the gas-phase dissociative ionization e⁻ + AlBr3(NCMe) → AlBr3 + MeCN⁺ + 2 e⁻ (NCMe: acetonitrile) was studied in ωB97M-V//ωB97X-D3(BJ) (remark: not checked against measurements), where its thermodynamic threshold (T = 0 K) equals 13.04 eV. Within B2GP-PLYP-D3(BJ)//ωB97X-D3(BJ), electron-impact ion-pair formation from gas-phase RuO₂H giving RuO₂⁺ and H⁻ (remark: not checked against measurements) is found to have a thermodynamic threshold (T = 0 K) of 12.22 eV. the gas-phase ion-pair formation e⁻ + Mg(OMe) → Mg⁺ + OCH3⁻ + e⁻ was studied in B2GP-PLYP-D3(BJ)//ωB97X-D3(BJ) (remark: not checked against measurements), where its thermodynamic threshold (T = 0 K) equals 8.59 eV. the gas-phase dissociative ionization e⁻ + ScCl3(NHMe2) → ScCl2(NHMe2) + Cl⁺ + 2 e⁻ was studied in PBE0-D3(BJ)//ωB97X-D3(BJ) (remark: not checked against measurements), where its thermodynamic threshold (T = 0 K) equals 18.29 eV. Within ωB97M-V//ωB97X-D3(BJ), the gas-phase ion-pair formation e⁻ + SbOCl2 → SbCl2⁺ + O⁻ + e⁻ (remark: not checked against measurements) is found to have a thermodynamic threshold (T = 0 K) of 9.80 eV. Within ωB97M-V//ωB97X-D3(BJ), the gas-phase dissociative electron attachment e⁻ + RuCp(SiH3)(CO)2 → RuCp(CO)2 + SiH3⁻ (remark: not checked against measurements) is found to have a thermodynamic threshold (T = 0 K) of 1.70 eV. Within r2SCAN-D4//ωB97X-D3(BJ), the gas-phase DEA channel HfCl₂(OH)₂ + e⁻ → HfCl₂(OH) + OH⁻ (remark: not checked against measurements) is found to have a thermodynamic threshold (T = 0 K) of 4.01 eV. e⁻ + CH₂FCH₂F → [CH₂F]⁻ + CH₂F (DEA, gas phase) (parent molecule: 1,2-difluoroethane) was studied in PBE0-D3(BJ)//ωB97X-D3(BJ) (remark: not checked against measurements), where its thermodynamic threshold (T = 0 K) equals 3.77 eV. the gas-phase dissociative electron attachment e⁻ + AsHEt → AsEt + H⁻ was studied in B2GP-PLYP-D3(BJ)//ωB97X-D3(BJ) (remark: not checked against measurements), where its thermodynamic threshold (T = 0 K) equals 2.32 eV. Within PBE0-D3(BJ)//ωB97X-D3(BJ), the gas-phase dissociative electron attachment e⁻ + SiF2(NHMe) → SiF2⁻ + NHMe (remark: not checked against measurements) is found to have a thermodynamic threshold (T = 0 K) of 1.91 eV. Within B2GP-PLYP-D3(BJ)//ωB97X-D3(BJ), the gas-phase dissociative ionization e⁻ + InH3(NCMe) → InH2(NCMe)⁺ + H + 2 e⁻ (NCMe: acetonitrile) (remark: not checked against measurements) is found to have a thermodynamic threshold (T = 0 K) of 8.35 eV. Within PBE0-D3(BJ)//ωB97X-D3(BJ), the gas-phase dissociative ionization e⁻ + SbOBr3 → SbOBr2 + Br⁺ + 2 e⁻ (remark: not checked against measurements) is found to have a thermodynamic threshold (T = 0 K) of 13.88 eV.